Calculated properties

According to r²SCAN+rVV10, the reaction [C5HF6O2]* + HfCp(NMe2)3 → NMe2* + [C5HF6O2]Hf(C5H5)(NMe2)2 (HfCp(NMe2)3 = (cyclopentadienyl)tris(dimethylamido)hafnium) at a full inhibitor layer of hexafluoroacetylacetone (enol) (bound by Hhfac + NH2* → C5HO2F6* + NH3; 1.7 per nm²), less one molecule per cell, on amorphous Si3N4 with 4.3 NH2 and 4.3 NH per nm² (1.16 nm² cell) (remark: not checked against measurements; a higher saddle may lie on the way; from a constrained structure, not a true saddle; its edge-sharing tetrahedra may be unusually reactive; one patch of a glass that a learned potential made; other bonds change too; the slab has a lower form) has a transition-state energy (relative to the separated reactants) of 1.11 eV and an activation barrier (from the adsorbed state) of 2.27 eV.

At the r²SCAN on r²SCAN+rVV10 geometries level, the reaction Al-O + NH3 → Al-NH2 + H-O of one molecule with one Al-O bond in amorphous Al2O3 (at one 1.83 Å bond picked for a low transition state, with the attacked Al bonded to 5 O, and the leaving O to 3 Al at angles of 118° and 148° to the bond) (remark: not checked against measurements; a learned potential made the glass; other bonds change too; the search is unsure in glasses with a metal; includes a lasting rearrangement of the glass) shows an energy of the molecule beside the bond before it reacts (relative to the free gas and the empty glass) of -0.13 eV.

At the ωB97X-D3(BJ) level, gaseous WH2F (name: fluorodihydridotungsten) shows a Hirshfeld charge on the W atom of 0.46 e, a Hirshfeld charge on each H atom of -0.12 e, a Hirshfeld charge on the F atom of -0.23 e, a Hirshfeld spin population on the W atom of 2.86, a Hirshfeld spin population on each H atom of 0.03 and a Hirshfeld spin population on the F atom of 0.08.

At the rev-vdW-DF2 level, TiBr/TiN(100) with mixed N/Ti termination (remark: this method missed its lab check) shows a formation energy (against Ti(s), HBr(g) and H2(g)) of -0.66 eV.

At the r²SCAN-D4//ωB97X-D3(BJ) level, the reaction SiCl(NH2)(g) + e⁻ → SiCl⁺(g) + NH2(g) + 2e⁻ (remark: not checked against measurements) shows a thermochemical threshold energy at 0 K of 11.80 eV.

At the ωB97M-V//PBE0-D3(BJ) level, the gas-phase reaction ZrF4(NH2Me) → ZrF4 + MeNH2 (remark: not checked against measurements) shows a bond dissociation enthalpy at 298 K of 104.1 kJ/mol, a Gibbs energy of reaction at 298 K and 1 bar of 62 kJ/mol, a Gibbs energy of reaction at 500 K and 1 bar of 31 kJ/mol and a Gibbs energy of reaction at 700 K and 1 bar of 1 kJ/mol.

At the r²SCAN+rVV10 level, a shorted capacitor of tetragonal (P4mm) PbTiO3 (001) between RuO2-ended SrRuO3(001) electrodes (17 cation planes thick, ending in PbO, cubic perovskite SrRuO3 strained to fit the film, abrupt single-domain model, with Ba in place of all the outermost cations at its top interface, polarized toward the top interface, at the interface that the polarization points away from) (remark: not checked against measurements) shows a distance from the film's outermost cations to the electrode's first plane of 2.25 Å, a buckling of the electrode's first plane of 0.10 Å, a Bader charge of the nearer half of the electrode of -0.14 e/nm², a mean Bader charge of the film's outermost O of -1.13 e and a greatest height of the film's O beyond its outermost cations of 0.22 Å.

According to rev-vdW-DF2, CH3CH(CH2)OH* on Ni(111) (remark: this method missed its lab check) has a formation energy (against CH4(g), H2O(g) and H2(g)) of 2.10 eV.

According to HSE06, an interstitial titanium atom in 4H-silicon carbide [P63mc, hexagonal] (net spin 2 μB at charge +2 and 3 μB at charge +1) (remark: such energies were too low in their lab check) has a vertical emission energy if radiative (electron capture at charge +2) of 0.91 eV, a vertical photoionization energy (electron release from charge +1) of 1.58 eV, a vertical emission energy if radiative (hole capture at charge +1) of 1.56 eV and a vertical photoionization energy (hole release from charge +2) of 2.23 eV.

At the r²SCAN level, the Σ59 (553)[1-10] symmetric tilt grain boundary in diamond-cubic Ge (remark: from thin grains and few k-points, so it can be tenths of an eV off; may depend on the cell's size) shows a highest occupied level relative to the bulk valence band maximum of -0.08 eV and a lowest empty level relative to the bulk conduction band minimum of -0.25 eV.

According to r²SCAN+rVV10, the reaction Si-Si + HF → Si-F + H-Si of one molecule with one Si-Si bond in a-SiC:H (42 at.% H, Si40C44H60) (at one 2.4 Å bond picked for a low transition state, with the attacked Si bonded to 3 C and 1 Si, and the leaving Si to 3 C and 1 Si at angles of 96°, 101° and 118° to the bond, in the product) (remark: the glass is a bond-switching model) has a Bader charge of the attacked Si of 2.94 e, a Bader charge of the leaving Si of 2.72 e, a Bader charge of the molecule's F of -0.89 e and a Bader charge of the transferred H of -0.68 e.

At the HSE06 level, phosphorus-site nitrogen complexed with a phosphorus-site vacancy in zinc blende gallium(III) phosphide [F-43m, cubic] (in its lowest form at each charge) (remark: not checked against measurements) shows a transition level above the valence band top at a hydrostatic volume change of -1.5% (+3/+1) of 0.119 eV, a transition level above the valence band top at a hydrostatic volume change of +1.5% (+3/+1) of 0.342 eV, a transition level above the valence band top at +2% biaxial strain in the (001) plane in the most favourable orientation (+3/+1) of 0.247 eV, a transition level above the valence band top at -1% strain under uniaxial stress along [110] in the most favourable orientation (+3/+1) of 0.099 eV and a transition level above the valence band top at +1% strain under uniaxial stress along [110] in the most favourable orientation (+3/+1) of 0.235 eV.

According to rev-vdW-DF2, Sn on B's site beside Cl on N's site in free-standing monolayer h-BN (remark: depends on the cell's size; a lower bound, as the guest's own compounds aren't counted; not checked against measurements) has a formation energy when neutral (B-rich, with Sn from α-Sn and Cl from Cl2 gas) of 4.00 eV and a formation energy when neutral (N-rich, with Sn from α-Sn and Cl from Cl2 gas) of 4.00 eV.

At the LAK with a full core hole on r²SCAN geometries level, an O atom (neighbours Ga at 1.86 Å (which has 4 O), Zn at 1.95 Å (4 O), In at 2.13 Å (6 O); 1.99 Å from the defect) at an O vacancy (charge +2; the missing O was bonded to 2 Ga and 1 Zn; nearest metals Ga at 2.1 Å, Zn at 2.2 Å, Ga at 2.6 Å, Zn at 3.0 Å and In at 3.2 Å) in InGaZnO4 in the amorphous phase (remark: such values missed their lab check; a learned potential made the glass) shows a shift of the onset of the O K-edge absorption (relative to the same atom without the defect) of 0.44 eV and a shift of the centroid of the O K-edge absorption (relative to the same atom without the defect) of -0.08 eV.

At the r²SCAN on HSE06 geometries level, an interstitial hydrogen atom complexed with an interstitial hydrogen atom in baddeleyite-type hafnia (charge -1, spin 1/2, about Ci symmetry, nucleus: Hf with 7 O at 2.05 to 2.25 Å, 4.62 Å from the atom with the most spin, mean of 2 alike) (remark: this charge is never the stable one) shows a net spin on the atom (in its Voronoi cell) of 0.007 electrons.

According to rev-vdW-DF2, Ag_5 on clean Si(100)-p(2×2) with buckled dimers (lowest form found, unreacted with the surface) (remark: the same calculation in r2SCAN+rVV10 missed its lab check) has an energy per atom relative to the bulk metal of 0.16 eV, a binding energy per atom against free atoms (positive if bound) of 2.61 eV and an energy to split into adsorbed clusters of 3 and 2 atoms of 0.67 eV.

According to PBEsol on rescaled r²SCAN geometries, an unsupported Ø 0.55 nm nanowire with [100] axial orientation, made of cubic Al1 Pt1 [P213, cubic] (8 atoms per repeat, as Al4Pt4) (remark: not checked against measurements; partly reconstructed from the ideal cut) has an excess energy over the bulk crystal (0 K) of 1.222 eV/atom and an excess energy per nominal surface area (0 K) of 1.86 J/m².

According to r²SCAN+rVV10, a C atom (in C6H17HfN2O2; bonded to 3 H and C; one of 2 alike) of the adsorbed product of the step O-Hf(NEtMe)3* + H2O2 → O-Hf(NEtMe)2(OOH)* + HNEtMe (earlier: Hf(NEtMe)4 binds at O-H and loses NEtMe as HNEtMe) on SiO2(101) (α-cristobalite, single SiOH: 4.9 nm⁻²) (coverage 0.61 per nm²) (remark: the product may have lower forms) has a bond length C-H of 1.09 Å, a bond length C-C of 1.52 Å and a height above the adsorbate-free surface's top heavy atom of 1.7 Å.

According to r²SCAN-D4//ωB97X-D3(BJ), the gas-phase dissociative ionization e⁻ + Si(nBu)Cl3 → SiCl3⁺ + nBu + 2 e⁻ (remark: not checked against measurements) has a thermochemical threshold energy at 0 K of 11.52 eV.

According to a mean-field microkinetic model on rev-vdW-DF2 (worse than guessing on published processes), H2O2-based thermal ALD of iridium on Ir(111) from the acetylacetonate precursor Ir(C2H4)2(acac) (doses: 10 Pa for 2 s then 100 Pa for 10 s, with 5 s purges, acac: acetylacetonate) (remark: this model missed its lab check; the model has no sink for the precursor's carbon, so any that stays limits growth; no growth of Ir, with solid C favoured; that may be false, as this functional puts deposition too far uphill; not yet steady) has a net Ir growth per cycle (100 °C) of 0.00 atoms/nm².

According to HSE06 on r²SCAN+rVV10 geometries, layered hexagonal (held flat) AlN with Sc on 27.1% of the cation sites (stress-free, one quasi-random Al35Sc13N48 cell) (remark: not checked against measurements) has an energy relative to the wurtzite phase of 98.8 meV per formula unit.

At the r²SCAN level, Ti at the Σ13 (431) symmetric tilt grain boundary about [-111] in fcc Cu (substituting on the most compressed Cu site, one solute atom per 0.98 nm²) (remark: this method missed its lab check) shows a segregation energy from a substitutional site in bulk Cu (negative if bound) of -0.01 eV.

At the HSE06 level, an O vacancy with added N near the interface of amorphous HfO2 on amorphous In3GaZn2O8 (0.0 Å into the amorphous HfO2 from interface 2) (remark: one site in one model) shows a net spin moment (charge state -1) of 0.00 μB, a length of the N atom's shortest bond, to Zn (charge state -1) of 1.964 Å and an intrinsic atomic orbital (IAO) charge of the N atom (charge state -1) of -1.16 e.

According to r²SCAN+rVV10, the reaction Ru(EtCp)2 → C14H17Ru* + H* (by C-H scission; Ru(EtCp)2 = bis(ethylcyclopentadienyl)ruthenium) at a full inhibitor layer of hexanethiol (bound by HexSH → C6H13S* + ½ H2; 5.7 per nm²), less one molecule per cell, on Ru (0001), bare (1.57 nm² cell) has a reacting C-H distance at the transition state of 1.55 Å, a reacting H-Ru distance at the transition state of 2.13 Å and a reacting C-Ru distance at the transition state of 2.33 Å.